First-principles data

We ran RPBE//rev-vdW-DF2 on CH3Cl adsorbed on Si/Ti-terminated C54-TiSi2(131) (axes a < b < c) (remark: the same calculation in rev-vdW-DF2 missed its lab check on binding energies) and found that its harmonic Gibbs free energy of adsorption at 10 Pa and 200 °C is 0.75 eV, its harmonic Gibbs free energy of adsorption at 10 Pa and 300 °C is 0.96 eV and its harmonic Gibbs free energy of adsorption at 10 Pa and 400 °C is 1.18 eV.
We ran optB88-vdW//rev-vdW-DF2 on HCHO adsorbed on Ni(111) (remark: the same calculation in rev-vdW-DF2 missed its lab check on binding energies) and found that its harmonic Gibbs free energy of adsorption at 10 Pa and 200 °C is 0.27 eV, its harmonic Gibbs free energy of adsorption at 10 Pa and 300 °C is 0.52 eV and its harmonic Gibbs free energy of adsorption at 10 Pa and 400 °C is 0.78 eV.
We ran rev-vdW-DF2 on surface-bound Al(2,4-pentanedionate)(CH₃)₂ on RhAl (110), Al/Rh-terminated (acac: acetylacetonate) (remark: this method missed its lab check on binding energies) and found that its harmonic Gibbs free energy of adsorption at 10 Pa and 200 °C is 0.11 eV, its harmonic Gibbs free energy of adsorption at 10 Pa and 300 °C is 0.47 eV and its harmonic Gibbs free energy of adsorption at 10 Pa and 400 °C is 0.81 eV.
When HF adsorbed on Al/Co-terminated CoAl(110) is calculated with optB88-vdW//rev-vdW-DF2 (remark: the same calculation in rev-vdW-DF2 missed its lab check on binding energies), the harmonic Gibbs free energy of adsorption at 10 Pa and 200 °C is 0.66 eV, the harmonic Gibbs free energy of adsorption at 10 Pa and 300 °C is 0.85 eV and the harmonic Gibbs free energy of adsorption at 10 Pa and 400 °C is 1.03 eV.